HSE06 gives Mo12CrSi23 (P1, triclinic) a calculated band gap of 0.0 eV.

r2SCAN+rVV10 gives InPb3Bi (P21/m, monoclinic) a theoretical density of 10.42 g/cm3, an energy relative to the most stable decomposition products of 46 meV atom⁻¹, an E_coh per atom of 2.87 eV atom⁻¹ and a N(E_F) of 0.47 per eV per atom.

r2SCAN+rVV10 predicts that SrIn (Fdd2, orthorhombic) has a theoretical density of 4.98 g/cm3, an energy relative to the most stable decomposition products of -27 meV atom⁻¹, an E_coh per atom of 2.86 eV atom⁻¹ and a N(E_F) of 0.16 per eV per atom.

PBEsol gives Zr3Zn3N (Fd-3m, cubic) a shear modulus of 83 GPa and an elastic modulus of 209 GPa.